DFT results

Compound & Symmetry & System & Method & Remark & Result \\
\hline
surface-hydroxylated (0001) α-Al2O3 (areal density of bridging OH = 15.3 nm⁻²) & - & Cl atom (bonded to Mo; accepting an H bond from O) of intact adsorbed MoOCl4, coverage 0.73 per nm² & PBEsol ΔSCF on r2SCAN+rVV10 geometries & its lab check passed, but had no case like this; a bond of the surface opens; less sure, as electrons probably drifted into a level that the hole pulls down & EB(Cl 2p3/2) (adsorbate-free surface E_vac = 0, calibrated to one experimental line) 202.31 eV \\
α-cristobalite SiO2(101) with 4.9 single silanols per nm² & - & reaction O-Hf(C5H5)(NMe2)2* + NH3 → O-Hf(C5H5)(NH2)(NMe2)* + HNMe2 (co-reactant's ligand exchange; following O-H* + HfCp(NMe2)3 → O-Hf(C5H5)(NMe2)2* + HNMe2; the grafted Hf is bonded to one O of the surface), 1.63 nm² cell & HSE06-D3(BJ)//r2SCAN+rVV10 & not checked against measurements & adsorption energy of the reactant before it reacts (negative values mean binding) -0.73 eV; reaction energy ΔE, separated reactants → separated products, at the most favorable site found -0.07 eV \\
amorphous HfO2 with 6.7 OH per 100 Å² of surface & - & reaction O-H* + SnCl4 → O-SnCl3* + HCl, 1.19 nm² cell & r2SCAN+rVV10 & one patch of a glass that a learned potential made; the saddle may be that of another motion & H–Cl separation at the saddle point for the bond that forms 1.29 Å; Sn–O separation at the saddle point for the bond that forms 1.94 Å; O–H separation at the saddle point for the bond that breaks 3.06 Å; Sn–Cl separation at the saddle point for the bond that breaks 2.94 Å; lower limit on the imaginary-mode wavenumber at the TS 99 cm-1; zero-point energy correction to the transition-state energy relative to the separated reactants -0.04 eV \\
amorphous InGaZnO_x (In/Ga/Zn molar ratio 2/2/1) & - & In atom (neighbours O at 2.10, 2.11, 2.13, 2.14 and 2.28 Å; nearest metal Zn at 3.10 Å; 3.76 Å from the defect) at interstitial H (charge +1; as a hydroxyl; nearest metals Ga at 2.3 Å, Ga at 2.5 Å, Ga at 2.6 Å, In at 2.7 Å and In at 3.5 Å) & LAK on r2SCAN geometries & such values missed their lab check, which had only other elements; a learned potential made the glass; includes a lasting rearrangement of the glass; the sign means little, as η is near 1 & C_Q(¹¹⁵In) -164 MHz; EFG asymmetry parameter η 0.96 \\
reaction 4/3 AlH3(N(CH3)3)(g) + 1/2 [RuCl4]2(g) → Ru(s) + 4/3 AlCl3(g) + 4/3 N(CH3)3(g) + 2 H2(g) & - & - & ωB97M(2) with measured sublimation enthalpies & the same calculation in ωB97M-V missed its lab check & ΔH_rxn(298 K) -6.03 eV \\
β-Si3N4 & P63/m & S on N's site, on the N site with 3 Si neighbours at a mean 1.74 Å, net spin 1 μB at charge -2 and 0 μB at charge -3, in a metastable form at charge -2 & DD-r2SCAN & it has rearranged away from the named sites; one charge is never the lowest (negative U); a lower electronic state was found; such barriers missed their lab check, and real ones can be far lower & classical activation energy for electron capture at charge -2, from the CC diagram 0.16 eV; ΔEb for e⁻ capture (Marcus), initial charge state -2 0.11 eV; Marcus barrier for hole capture in charge state -3 2.19 eV \\
defect of charge +2 consisting of holes self-trapped as a peroxide in amorphous InGaZnO4 obtained by cooling at 270 kelvin per picosecond & - & charge +2, as a peroxide ion, with O bonded to Zn at 1.97 Å, Ga at 1.98 Å, In at 2.47 Å, and O bonded to Ga at 2.02 Å, In at 2.20 Å & DFT (r2SCAN) & a learned potential made the glass; the holes would rather be in the valence band & O–O bond length 1.515 Å; harmonic frequency of the defect's highest localized mode with the host clamped 794 cm-1; ⟨q_Bader⟩ of those O atoms -0.70 e \\
Al0.75Sc0.25N (wurtzite, compensated vacancies, cation sites 2.08% vacant, N sites 2.08% vacant) & - & stress-free, one quasi-random Al35Sc12N47 cell & r2SCAN+rVV10 & - & a 3.233 Å; cell parameter c 4.964 Å \\
CH2CC adsorbed on Mo(111) & - & - & rev-vdW-DF2 & - & Bader net charge Q_ads -1.63 e; work function change upon adsorption at one adsorbate per 1.2 nm² -0.01 eV; highest-frequency harmonic mode of the adsorbate 3023 cm-1 \\
Si2HCl5 → Si(SiCl3)Cl2 + H (gas phase) & - & parent molecule: pentachlorodisilane & B2GP-PLYP-D3(BJ)//ωB97X-D3(BJ) & not checked against measurements & BDE(0 K) 3.64 eV \\
O interstitial near the amorphous HfO2/amorphous InGaZnO4 interface & - & 3.9 Å into the amorphous HfO2 from interface 1, bonded to 3 Hf + 1 O at charge +2, bonded to 3 Hf at charge -2 & DFT (r2SCAN) & one site in one model; includes a wider rearrangement of the stack; the defect moves or rebonds away from this site; not converged with the cell's size; its depth differs with its charge; the same calculation in HSE06 missed its lab check & effective correlation energy U for defect charge q = -1 -1.25 eV \\
amorphous InGaZnO_x (In/Ga/Zn molar ratio 3/1/1) & - & In atom (bonded to 6 O; 3.09 Å from the defect) at interstitial H (charge -1; as a hydroxyl; nearest metals Zn at 2.3 Å, Zn at 2.5 Å, In at 2.5 Å, In at 2.8 Å and Ga at 3.0 Å) & LAK on r2SCAN geometries & such values missed their lab check, which had only other elements; a learned potential made the glass; metals trap two of the electrons, and in HSE06 such forms are almost never as stable as charge +1; includes a lasting rearrangement of the glass & C_Q(¹¹⁵In) -184 MHz \\
C & Fd-3m & interstitial H, charge -1, atom: C with 1 H at 1.16 Å and 3 C at 1.47 Å, 1.2 Å from the defect & PBEsol ΔSCF on r2SCAN geometries & such values missed their lab check; it made C-H's shift too negative & ΔEB(C 1s) relative to the perfect crystal -3.79 eV \\
the gas-phase dissociative ionization e⁻ + GeH3(SMe) → GeH3⁺ + SMe + 2 e⁻ & - & - & B2GP-PLYP-D3(BJ)//ωB97X-D3(BJ) & not checked against measurements & Eth (thermochemical, 0 K) 11.04 eV \\
Ir(111) slab with a p(2×2) array of O adatoms in threefold fcc positions (¼ monolayer) & - & Cl atom (in a molecule with no bond to the surface; bonded to 2 F) of intact adsorbed ClF3, coverage 0.98 per nm² & r2SCAN+rVV10 & partly dissociated, with a bond stretched by over 18%; at best metastable, as a reacted form is lower & shortest Cl-F bond distance 1.66 Å; distance from Cl to its farthest bonded F neighbor 1.69 Å; vertical offset Δz from the highest non-H atom of the pre-adsorption surface 1.9 Å \\
reaction SiHCl* → SiH* + Cl* on Si-terminated ZrSi2(021) (axes c < a < b) & - & - & optB88-vdW//rev-vdW-DF2 & not checked against measurements & reaction energy with each species adsorbed separately -0.74 eV \\
TiSi2(111) surface reaction Si2H6* → SiH3SiH2* + H* (C54 structure, Si-terminated slab, 8.8 at./nm² of preadsorbed Br) & - & 1.36 nm² cell & rev-vdW-DF2 & this method missed its lab check on clean surfaces' barriers; the layer has a lower arrangement that the search missed; the surface itself rearranges; the search may have missed a lower arrangement of the layer; may include a further rebuilding of the surface; the layer is metastable; it binds differently on the clean surface & ΔETS relative to the clean surface (gas-phase reference for both) 1.62 eV \\
F-exchanged Si(100)-(2×1):H (one H per dimer atom) with 5.1 H per nm² converted to F & - & reaction H(surface) + HF(g) → F(surface) + H2(g), 1.18 nm² cell & rev-vdW-DF2//r2SCAN+rVV10 & r2SCAN+rVV10 missed its lab check on metals & coverage-averaged reaction energy, 0 → this coverage -0.95 eV; avg. reaction energy, initial coverage 3.4 nm⁻², final coverage as stated -0.91 eV \\
sinoite (disilicon dinitride oxide) & - & fluorine–vacancy complex (FO–VSi), charge -2, spin 1/2, about C1 symmetry, nucleus: N with 2 Si at 1.62 Å, 3.11 Å from the atom with the most spin & r2SCAN on HSE06 geometries & - & integrated spin magnetization in the atom's Voronoi volume 0.042 electrons \\
oxygen adatom on free-standing single-layer 1T-ZrSe2 & - & - & hybrid DFT (HSE06) & the same atoms are lower as another defect; a lower state was found; not checked against measurements & binding energy of the free neutral atom to the sheet (positive if bound) 1.42 eV \\
gaseous Ru(O)H⁻ & - & triplet, anion of: hydridooxoruthenium & ωB97X-D3(BJ) & a ground state's spin is unsure & ZPVE 0.205 eV \\
amorphous InGaZnO_x (In/Ga/Zn molar ratio 1/3/6) & - & O atom (bonded to 1 In, 1 Ga and 1 Zn; to 1 In, 1 Ga and 2 Zn without the defect; 1.62 Å from the defect) at interstitial H (charge -1; as a hydroxyl; nearest metals Zn at 2.4 Å, Zn at 2.4 Å, Zn at 2.6 Å, Ga at 2.7 Å and Ga at 2.8 Å) & DFT (r2SCAN) & such values missed their lab check; a learned potential made the glass; metals trap two of the electrons, and in HSE06 such forms are almost never as stable as charge +1; includes a lasting rearrangement of the glass; the sign means little, as η is near 1 & oxygen-17 quadrupolar coupling C_Q 3.85 MHz; EFG asymmetry parameter η 0.94 \\
a free-standing (110) film of 8 cation layers cut from monoclinic (P21/c) ZrO2 & - & at +1.5% biaxial strain, bare & r2SCAN+rVV10 & not checked against measurements & effective CN in cation plane 1, numbered from the surface inward and averaged over both faces 5.3; effective CN in cation plane 2, numbered from the surface inward and averaged over both faces 6.4; effective CN in cation plane 3, numbered from the surface inward and averaged over both faces 6.6; effective CN in cation plane 4, numbered from the surface inward and averaged over both faces 6.6 \\
bare Co(0001) & - & C atom (in CH3; bonded to 3 H, and to 3 Co of the surface; one of 2 alike) of reacted GaMe3 (split into CH3Ga (on Co) and 2 × CH3 (on Co)), coverage 1.19 per nm² & PBEsol ΔSCF on r2SCAN+rVV10 geometries & not checked against measurements; other products may be lower & C 1s core-level shift relative to C bonded to 3 H and Ga in gas-phase GaMe3, with the work function of the adsorbate-free surface added -0.58 eV \\